Computed values

bare C54-TiSi2(001), surface Ti atom (bonded to H and 8 Si; level with the adsorbate-free surface's top heavy atom) beside intact adsorbed SiH2Cl2, coverage 0.64 per nm² by r2SCAN ΔSCF on r2SCAN+rVV10 geometries (remark: its lab check passed, but had no case like this; the thin slab distorts; the surface is metastable, as it has a lower form; its calibration, in a metal, may not carry over; at best metastable, as a reacted form is lower) → E_B(Ti 2p3/2) (E_F = 0, calibrated to one experimental line) 453.91 eV
bare TiN(100), surface Ti atom (bonded to 5 N and H; 0.1 Å below the adsorbate-free surface's top heavy atom) beside intact adsorbed SiHCl3, coverage 0.86 per nm² by PBEsol ΔSCF on r2SCAN+rVV10 geometries (remark: its lab check passed, but had no case like this; its calibration, in a metal, may not carry over; at best metastable, as a reacted form is lower) → E_B(Ti 2p3/2) (E_F = 0, calibrated to one experimental line) 454.72 eV